Calculated properties

We ran r²SCAN on alpha-rubidium azide and found that its polycrystalline shear modulus in the Voigt-Reuss-Hill approximation is 11.33 GPa, its Young's modulus (Voigt–Reuss–Hill average) is 29.17 GPa, its C11 is 40.25 GPa, its C12 is 17.62 GPa, its C13 is 14.91 GPa and its C33 is 32.26 GPa. We ran N12 on Hg8SeTe7 [#111] and found that its polycrystalline shear modulus in the Voigt-Reuss-Hill approximation is 14.13 GPa, its Young's modulus (Voigt–Reuss–Hill average) is 37.72 GPa, its C11 is 48.77 GPa, its C12 is 32.64 GPa and its C13 is 32.60 GPa. When Pb2HgMgS2Se2 [#10] is calculated with MACE-MPA-0 (machine-learned potential), the polycrystalline shear modulus in the Voigt-Reuss-Hill approximation is 20.01 GPa, the Young's modulus (Voigt–Reuss–Hill average) is 52.10 GPa, the highest Γ-point phonon frequency of the simulation cell is 204.3 1/cm, the Poisson's ratio (Voigt–Reuss–Hill average) is 0.302, the longitudinal sound velocity vl (polycrystalline) is 3.160 km s⁻¹ and the transverse sound velocity vt of the polycrystalline aggregate is 1.684 km s⁻¹. When Cr2MoNbC2 [#99] is calculated with PET-OMat-S (machine-learned potential), the polycrystalline shear modulus in the Voigt-Reuss-Hill approximation is 148.9 GPa, the Young's modulus (Voigt–Reuss–Hill average) is 374.4 GPa, the C11 is 440.1 GPa, the C12 is 225.7 GPa, the C13 is 123.0 GPa and the C33 is 493.1 GPa. When NbTaP2 [#5] is calculated with PET-OMAD-S (machine-learned potential), the polycrystalline shear modulus in the Voigt-Reuss-Hill approximation is 100.2 GPa, the Young's modulus (Voigt–Reuss–Hill average) is 255.4 GPa and the Poisson's ratio (Voigt–Reuss–Hill average) is 0.275. We ran MACE-MPA-0 (machine-learned potential) on Zn2Sr4Sb3P [#8] and found that its polycrystalline shear modulus in the Voigt-Reuss-Hill approximation is 18.39 GPa, its Young's modulus (Voigt–Reuss–Hill average) is 47.37 GPa, its highest Γ-point phonon frequency of the simulation cell is 222.1 1/cm, its ΔE_mix vs. Ibam Sr2ZnSb2 and Ibam Sr2ZnP2 is 21.13 meV/atom, its Poisson's ratio (Voigt–Reuss–Hill average) is 0.288 and its longitudinal sound velocity vl (polycrystalline) is 3.606 km s⁻¹. When Zn5MnHf6 [#71] is calculated with SevenNet-l3i5 (machine-learned potential), the polycrystalline shear modulus in the Voigt-Reuss-Hill approximation is 27.88 GPa, the Young's modulus (Voigt–Reuss–Hill average) is 77.66 GPa, the Poisson's ratio (Voigt–Reuss–Hill average) is 0.393, the longitudinal sound velocity vl (polycrystalline) is 3.722 km s⁻¹, the transverse sound velocity vt of the polycrystalline aggregate is 1.565 km s⁻¹ and the elastic Debye temperature θD is 202.3 K. We ran GGA-PBEsol on Cd4SeSPo2 [#82] and found that its polycrystalline shear modulus in the Voigt-Reuss-Hill approximation is 13.08 GPa, its Young's modulus (Voigt–Reuss–Hill average) is 35.76 GPa, its highest Γ-point phonon frequency of the simulation cell is 255.5 1/cm, its ΔE_mix vs. I-42d Cd2SPo and I-42d Cd2SePo is 0.516 meV/atom, its Poisson's ratio (Voigt–Reuss–Hill average) is 0.367 and its longitudinal sound velocity vl (polycrystalline) is 3.103 km s⁻¹. We ran PET-OMat-S (machine-learned potential) on CaB2C2 [#140] and found that its polycrystalline shear modulus in the Voigt-Reuss-Hill approximation is 86.71 GPa, its Young's modulus (Voigt–Reuss–Hill average) is 212.1 GPa, its C11 is 406.9 GPa, its C12 is 206.8 GPa, its C13 is 19.72 GPa and its C33 is 124.5 GPa. We ran GGA-PBEsol on AlBa2SiP [#11] and found that its polycrystalline shear modulus in the Voigt-Reuss-Hill approximation is 12.27 GPa, its Young's modulus (Voigt–Reuss–Hill average) is 31.94 GPa, its Poisson's ratio (Voigt–Reuss–Hill average) is 0.302, its longitudinal sound velocity vl (polycrystalline) is 3.358 km s⁻¹, its transverse sound velocity vt of the polycrystalline aggregate is 1.789 km s⁻¹ and its elastic Debye temperature θD is 188.9 K. When In3Ga2AsSb4 [Cm] is calculated with MACE-MPA-0+D3(BJ) (machine-learned potential), the polycrystalline shear modulus in the Voigt-Reuss-Hill approximation is 20.57 GPa, the Young's modulus (Voigt–Reuss–Hill average) is 54.17 GPa, the Poisson's ratio (Voigt–Reuss–Hill average) is 0.317, the calculated Vickers hardness (empirical relation) is 3.106 GPa, the longitudinal sound velocity vl (polycrystalline) is 3.696 km s⁻¹ and the transverse sound velocity vt of the polycrystalline aggregate is 1.915 km s⁻¹. When NiCo2VSi5 [#44] is calculated with SevenNet-0 (machine-learned potential), the polycrystalline shear modulus in the Voigt-Reuss-Hill approximation is 33.05 GPa, the Young's modulus (Voigt–Reuss–Hill average) is 93.23 GPa, the Poisson's ratio (Voigt–Reuss–Hill average) is 0.410, the longitudinal sound velocity vl (polycrystalline) is 6.466 km s⁻¹, the transverse sound velocity vt of the polycrystalline aggregate is 2.521 km s⁻¹ and the elastic Debye temperature θD is 361.4 K. When ZrHf2Y4O12 [#1] is calculated with SevenNet-l3i5+D3(BJ) (machine-learned potential), the polycrystalline shear modulus in the Voigt-Reuss-Hill approximation is 76.66 GPa, the Young's modulus (Voigt–Reuss–Hill average) is 199.0 GPa, the highest Γ-point phonon frequency of the simulation cell is 715.6 1/cm, the ΔE_mix vs. P-1 Y4Zr3O12 and P-1 Y4Hf3O12 is -1.804 meV/atom, the Poisson's ratio (Voigt–Reuss–Hill average) is 0.298 and the longitudinal sound velocity vl (polycrystalline) is 6.373 km s⁻¹. We ran PET-OMat-S (machine-learned potential) on GaFe5Ti4 [#123] and found that its polycrystalline shear modulus in the Voigt-Reuss-Hill approximation is 95.41 GPa, its Young's modulus (Voigt–Reuss–Hill average) is 242.3 GPa, its C11 is 330.2 GPa, its C12 is 99.03 GPa, its C13 is 94.30 GPa and its C33 is 344.2 GPa. We ran PET-OMat-S (machine-learned potential) on SnCo2Fe2Cu2Ge3 [#25] and found that its polycrystalline shear modulus in the Voigt-Reuss-Hill approximation is 73.96 GPa, its Young's modulus (Voigt–Reuss–Hill average) is 186.9 GPa, its highest Γ-point phonon frequency of the simulation cell is 303.4 1/cm, its ΔE_mix vs. Pmma CuFeCoGe2 and Pmma CuFeCoSn2 is 18.65 meV/atom, its Poisson's ratio (Voigt–Reuss–Hill average) is 0.264 and its longitudinal sound velocity vl (polycrystalline) is 5.237 km s⁻¹. We ran GGA-PBEsol on Bi2CdBa2 [#36] and found that its polycrystalline shear modulus in the Voigt-Reuss-Hill approximation is 15.12 GPa, its Young's modulus (Voigt–Reuss–Hill average) is 38.67 GPa, its Poisson's ratio (Voigt–Reuss–Hill average) is 0.278, its longitudinal sound velocity vl (polycrystalline) is 2.660 km s⁻¹, its transverse sound velocity vt of the polycrystalline aggregate is 1.474 km s⁻¹ and its elastic Debye temperature θD is 144.9 K. When Al5Ga3P5As3 [#8] is calculated with SevenNet-0+D3(BJ) (machine-learned potential), the polycrystalline shear modulus in the Voigt-Reuss-Hill approximation is 30.92 GPa, the Young's modulus (Voigt–Reuss–Hill average) is 82.59 GPa, the Poisson's ratio (Voigt–Reuss–Hill average) is 0.336 and the calculated Vickers hardness (empirical relation) is 4.669 GPa. When GaBeSiN3 [#9] is calculated with SevenNet-l3i5 (machine-learned potential), the polycrystalline shear modulus in the Voigt-Reuss-Hill approximation is 132.2 GPa, the Young's modulus (Voigt–Reuss–Hill average) is 326.6 GPa, the highest Γ-point phonon frequency of the simulation cell is 846.2 1/cm, the Poisson's ratio (Voigt–Reuss–Hill average) is 0.235, the longitudinal sound velocity vl (polycrystalline) is 9.381 km s⁻¹ and the transverse sound velocity vt of the polycrystalline aggregate is 5.520 km s⁻¹. We ran PET-MAD-S 1.6 (machine-learned potential) on TlNaFr2Cl6 [#225] and found that its polycrystalline shear modulus in the Voigt-Reuss-Hill approximation is 15.16 GPa, its Young's modulus (Voigt–Reuss–Hill average) is 38.22 GPa, its C11 is 50.23 GPa, its C12 is 14.82 GPa, its C44 is 13.66 GPa and its Poisson's ratio (Voigt–Reuss–Hill average) is 0.261. When Al3In2As4Sb [#44] is calculated with PET-OMat-S+D3(BJ) (machine-learned potential), the polycrystalline shear modulus in the Voigt-Reuss-Hill approximation is 30.65 GPa, the Young's modulus (Voigt–Reuss–Hill average) is 78.71 GPa, the highest Γ-point phonon frequency of the simulation cell is 356.9 1/cm, the Poisson's ratio (Voigt–Reuss–Hill average) is 0.284, the calculated Vickers hardness (empirical relation) is 4.628 GPa and the longitudinal sound velocity vl (polycrystalline) is 4.677 km s⁻¹. We ran PET-OMat-S (machine-learned potential) on GaNb4Sb2 [#140] and found that its polycrystalline shear modulus in the Voigt-Reuss-Hill approximation is 68.89 GPa, its Young's modulus (Voigt–Reuss–Hill average) is 173.8 GPa, its C11 is 196.4 GPa, its C12 is 69.99 GPa, its C13 is 75.35 GPa and its C33 is 270.3 GPa. We ran MACE-MPA-0 (machine-learned potential) on Zr8Si [#139] (remark: doubtful: it relaxed to a cell whose proportions differ from the given one's by over 8%) and found that its polycrystalline shear modulus in the Voigt-Reuss-Hill approximation is 25.81 GPa, its Young's modulus (Voigt–Reuss–Hill average) is 70.99 GPa, its C11 is 109.7 GPa, its C12 is 83.11 GPa, its C13 is 88.09 GPa and its C33 is 120.2 GPa. We ran PET-OMat-S (machine-learned potential) on Mo3MnAl2C2 [P3m1] and found that its polycrystalline shear modulus in the Voigt-Reuss-Hill approximation is 93.80 GPa, its Young's modulus (Voigt–Reuss–Hill average) is 238.5 GPa, its C11 is 280.6 GPa, its C12 is 83.71 GPa, its C13 is 140.5 GPa and its C33 is 282.2 GPa. When Ni3V [#194] is calculated with SevenNet-l3i5 (machine-learned potential), the polycrystalline shear modulus in the Voigt-Reuss-Hill approximation is 49.73 GPa, the Young's modulus (Voigt–Reuss–Hill average) is 137.9 GPa, the C11 is 290.7 GPa, the C12 is 183.5 GPa, the C13 is 148.7 GPa and the C33 is 276.5 GPa.